First-principles data

NiCoGeSi [P21, monoclinic], (100)-oriented surface, 9.0 Å thin film
functional: r²SCAN
remark: doubtful: it includes the strain energy of another functional's geometry
surface energy σ: 1.25 J m⁻²

ditantalum silicide (Ta2Si) [I4/mcm, tetragonal], (101)-oriented surface, 5.8 Å thin film
functional: GGA-PBE
remark: doubtful: it includes the strain energy of another functional's geometry
surface energy σ: 2.63 J m⁻²

nickel monosilicide (NiSi) [Pmmn, orthorhombic], (010)-oriented surface, 13.1 Å thin film
functional: LDA
remark: doubtful: it includes the strain energy of another functional's geometry
surface energy σ: 2.08 J m⁻²

cubic scandium(III) nitride, (110)-oriented surface, 9.6 Å thin film
functional: GGA-PBEsol
remark: doubtful: it includes the strain energy of another functional's geometry
surface energy σ: 2.81 J m⁻²

Ni2KSe2 [I4/mmm, tetragonal], (100)-oriented surface, 3.9 Å thin film
functional: r²SCAN
remark: doubtful: it includes the strain energy of another functional's geometry
surface energy σ: 0.36 J m⁻²

monoclinic copper germanium sulphide [Cc, monoclinic], (010)-oriented surface, 5.7 Å thin film
functional: GGA-PBE
surface energy σ: 0.35 J m⁻²

Ta4ZrC5 [C2/m, monoclinic], (100)-oriented surface, 9.1 Å thin film
functional: GGA-PBEsol
surface energy σ: 3.90 J m⁻²

YLa [P-6m2, hexagonal], (11-20)-oriented surface, 10.7 Å thin film
functional: vdW-DF-C09
remark: doubtful: it includes the strain energy of another functional's geometry
surface energy σ: 1.20 J m⁻²

CaGa2As2 [R-3m], (11-20) surface, 8.1 Å film
functional: r²SCAN
remark: doubtful: it includes the strain energy of another functional's geometry
surface energy σ: 0.80 J m⁻²

In3NPAs [P3m1], (11-20) surface, 4.0 Å film
functional: GGA-PBE
remark: doubtful: it includes the strain energy of another functional's geometry
surface energy σ: 0.31 J m⁻²

ferroelectric lithium metaniobate, (11-20)-oriented surface, 5.2 Å thin film
functional: LDA
remark: doubtful: it includes the strain energy of another functional's geometry
surface energy σ: 1.33 J m⁻²

PdYGe [F-43m, cubic], (110)-oriented surface, 11.4 Å thin film
functional: GGA-PBEsol
remark: doubtful: it includes the strain energy of another functional's geometry
surface energy σ: 1.14 J m⁻²

TiHfN2 [P4/mmm, tetragonal], (110)-oriented surface, 4.4 Å thin film
functional: GGA-PBEsol
surface energy σ: 1.63 J m⁻²

MoW [Cmmm, orthorhombic], (010)-oriented surface, 4.4 Å thin film
functional: GGA-PBEsol
surface energy σ: 3.20 J m⁻²

zinc-blende hafnium(IV) carbide [F-43m, cubic], (110)-oriented surface, 3.6 Å thin film
functional: LDA
remark: doubtful: it includes the strain energy of another functional's geometry
surface energy σ: 2.27 J m⁻²
measured: HfC (phase not stated): mean surface energy = 2.13 J/m² (1723 K, multiphase equilibrium)

CuAgTi4 [P4/mmm, tetragonal], (110)-oriented surface, 4.1 Å thin film
functional: EAM (force field)
surface energy σ: 1.41 J m⁻²

hafnium titanate (HfTiO4) [Pmma, orthorhombic], (100)-oriented surface, 7.8 Å thin film
functional: WC
remark: doubtful: it includes the strain energy of another functional's geometry
surface energy σ: 0.89 J m⁻²

monoclinic gallia, (001)-oriented surface, 11.2 Å thin film
functional: MACE-MPA-0 (machine-learned potential)
surface energy σ: 0.92 J m⁻²

CoFeCaP2 [I-4m2, tetragonal], (100)-oriented surface, 3.8 Å thin film
functional: PET-OMat-S (machine-learned potential)
surface energy σ: 1.43 J m⁻²

delafossite CuLaO2, (11-20)-oriented surface, 5.7 Å thin film
functional: SevenNet-0 (machine-learned potential)
surface energy σ: 0.70 J m⁻²

Mg2AsI [R3m, rhombohedral], (11-20)-oriented surface, 6.6 Å thin film
functional: GGA-PBE
remark: doubtful: the cell's symmetry or starting geometry may have kept it from a lower structure
surface energy σ: 0.32 J m⁻²

monoclinic HfO2 [P21/c], (010) surface, 5.2 Å film
functional: GGA-PBE
remark: doubtful: it includes the strain energy of another functional's geometry
surface energy σ: 2.48 J m⁻²

LuLa3O6 [Cm, monoclinic], (010)-oriented surface, 5.8 Å thin film
functional: LDA
remark: doubtful: the cell's symmetry or starting geometry may have kept it from a lower structure
surface energy σ: 1.29 J m⁻²

InGa4Sb5 [R3m], (11-20) surface, 8.9 Å film
functional: PET-OMat-S (machine-learned potential)
surface energy σ: 0.40 J m⁻²